Crystal; Symmetry; System; observed; Theory; Remark; Calculated VBM–CBM gap [eV]
cubic thallium manganese bromide (Tl2MnBr6); Fm-3m, cubic; -; -; evGW@r²SCAN; -; 2.28
η-Ta2N3; -; -; -; r²SCAN+SOC; -; 0.00
trigonal magnesium cadmium hafnium nitride (Mg2CdHf3N6); P31m, trigonal; -; -; HSE06; -; 3.41
Mg5LaY2; I4/mmm; (100) surface, 7.9 Å film; -; HSE06; -; 0.00
Cs2PtHgBr6; I4/mmm; (100) surface, 15.6 Å film; -; HSE12; -; 2.41
TlInF3; C2/m; (110) surface, 4.2 Å film; -; HSE06; -; 4.28
ruthenium platinum phosphide (RuPtP); -; (110)-oriented film, thickness t ≈ 8 Å; -; r²SCAN; -; 0.00
orthorhombic Br3 Cl1 Cs2 Mg1; Immm, orthorhombic; -; -; MS2; -; 4.70
monoclinic Ca2 La1 O6 Sb1; P2_1/c, monoclinic; (001) facet, 16.5-Å-thick slab; -; HSE06; doubtful: the cells may differ in a second way, such as a distortion that only some of them made, so their differences needn't come from the stated change; 4.35
monoclinic tungsten indium oxide (WInO4); P2_1/c, monoclinic; -; -; HSE12s+SOC; -; 0.00
hexagonal holmium iron carbide (HoFe3C2); P6/mmm, hexagonal; -; -; PBEsol; -; 0.00
hexagonal potassium zinc phosphide (KZnP); P6_3/mmc, hexagonal; (11-20) facet, 4.0-Å-thick slab; -; HISS; -; 2.13
tetragonal iron cobalt silicide (Fe4CoSi); P4/mmm, tetragonal; -; -; HSE06; -; 0.00
rhombohedral IrCo intermetallic; R-3m, rhombohedral; (10-11) facet, 4.5-Å-thick slab; -; HSE12; -; 0.00
As3Se4; R-3m; sheet, 1 layer; -; r²SCAN+rVV10; -; 0.00
LaAuInGa2; Imm2; (100) surface, 4.3 Å film; -; PBEsol; -; 0.00
monoclinic hafnium titanium nickel silicide (HfTiNiSi3); Pm, monoclinic; -; -; PBEsol; -; 0.00
Sc4RuZn; P4/mmm; -; -; HSE06; -; 0.00
tetragonal Nb2Pt intermetallic; I4/mcm, tetragonal; (101) facet, 8.0-Å-thick slab; bulk Nb2Pt (P42/mnm): band gap = 0 eV (a metal, no gap); HISS; -; 0.00
MnPtNi4; P2/m; -; -; HSE06; -; 0.00
monoclinic Hf2 S4 Se2 V1; C2/m, monoclinic; -; -; optB86b-vdW; -; 0.00
PtRhNiAl3; I4/mmm; -; -; r²SCAN; -; 0.00
tetragonal Ag2 As1 Sb1 Sr1; P4/nmm, tetragonal; (100) facet, 4.6-Å-thick slab; -; HSE06; -; 0.00
trigonal rubidium rhodium fluoride (Rb2RhF6); P-3m1, trigonal; (11-20) facet, 11.8-Å-thick slab; -; PBEsol; -; 0.00
hexagonal HfAuAl intermetallic; P-6m2, hexagonal; (11-20) facet, 8.8-Å-thick slab; -; r²SCAN; -; 0.00
GdYPd6In; P3m1; -; -; HSE06; -; 0.00
cubic lanthanum nitride (LaN2); Fm-3m, cubic; -; -; r²SCAN+SOC; -; 0.00
orthorhombic Ti5Nb intermetallic; Amm2, orthorhombic; -; -; HSE06; -; 0.00
RhPoBr; C2/m; sheet, 1 layer; -; HSE12; -; 2.45
tetragonal CrAl2 intermetallic; I4_1/amd, tetragonal; -; -; HSE06; -; 0.00
tetragonal RhCo4Ga5 intermetallic; P4/mmm, tetragonal; (110) facet, 4.1-Å-thick slab; -; PBEsol; -; 0.00
tetragonal Al2 P1 Sb1; I-42d, tetragonal; -; -; r²SCAN; -; 1.03